Calculated properties

monoclinic Pt₂Cu₅Au₂ intermetallic (space group C2/m) | DFT-r2SCAN | formation energy from the elements -0.1 eV atom⁻¹
C22H10Cl2F2O4 (space group P21/c) | r²SCAN+rVV10 | formation energy from the elements -0.3 eV atom⁻¹
monoclinic Fe₂Co₃Ir₂ intermetallic (space group C2/m) | DFT-r2SCAN | formation energy from the elements 0.0 eV atom⁻¹
Hf3Ti3In2 (space group Immm) | DFT-r2SCAN | formation energy from the elements -0.1 eV atom⁻¹
K2NiZr2F12·6H2O (space group P21/c) | r²SCAN+U | formation energy from the elements -2.3 eV atom⁻¹
KNiCl3 (space group P63cm) | r²SCAN+U | formation energy from the elements -1.5 eV atom⁻¹
orthorhombic lanthanum iron iridium silicide La₂FeIrSi₄ (space group Amm2) | DFT-r2SCAN | formation energy from the elements -0.8 eV atom⁻¹
TlMgPuCl6 (space group P-31c) | r²SCAN+rVV10 | formation energy from the elements -2.1 eV atom⁻¹
LaZr2Si4 (space group Immm) | DFT-r2SCAN | formation energy from the elements -0.8 eV atom⁻¹
orthorhombic Sr₃Zn₂Ga₃ intermetallic (space group Cmcm) | DFT-r2SCAN | formation energy from the elements -0.4 eV atom⁻¹
monoclinic thallium hafnium molybdenum oxide Tl₈HfMo₆O₂₄ (space group C2/m) | DFT-r2SCAN | formation energy from the elements -1.9 eV atom⁻¹
tetragonal Ca₅InGa₄ intermetallic (space group P4/mmm) | DFT-r2SCAN | formation energy from the elements -0.5 eV atom⁻¹